r2SCAN predicts that Zn3BeS4 (I-42m) (temperature: 300) has a lattice contribution to the thermal conductivity at 300 K, maximized over direction (Boltzmann equation, r2SCAN functional) of 19.67 W/mK, a κ_L (avg., isotopically pure, 300 K, r2SCAN-BTE) of 20.05 W/mK, a 4ph scattering rate Γ_4ph normalised by the total rate for heat-carrying modes at 300 K (BTE with r2SCAN force constants) of 9.4 %, a MFP below which phonons contribute 50% of κ_lat at 300 K (r²SCAN, BTE) of 241.0 nm, an a-axis lattice thermal conductivity at 300 K (r2SCAN, phonon BTE) of 18.45 W/mK and a lattice thermal conductivity along the b axis at 300 K (BTE, r2SCAN) of 18.45 W/mK. r2SCAN+rVV10 predicts that tetragonal silver gallium sulfide has a lattice contribution to the thermal conductivity at 300 K, maximized over direction (Boltzmann equation, r2SCAN functional) of 0.99 W/mK. r2SCAN+D4 gives Ac2Ga2Te (R-3m) a magnetic moment per atom of 0.00 μ_B/atom. HSE06, on the structure from r2SCAN, of the electrons alone, at long wavelengths predicts that CdSn3Ta2O9 (Cm) has a Δn (HSE06) of 0.075 and a n (HSE06) of 2.278. HSE06 predicts that Hg3Se2S (Cc) has a calculated band-gap energy of 0.00 eV. PBEsol predicts that Hf2NiGa3 (R-3m) has a compression modulus of 147 GPa. r2SCAN+rVV10 gives stannite-type Cu2CdSnTe4 a density of 6.07 g/cc, a signed distance to the hull of all other phases (positive above) of 12 meV/atom and a cohesive energy per atom of 3.13 eV atom⁻¹. In the lab, it shows a density of 6.127 g/cm³ (stannite, 300 K, X-ray). r2SCAN, on the structure from HSEsol predicts that HgGa4Sb4Te (R3m) has a high-frequency dielectric constant calculated with r2SCAN of 15.18.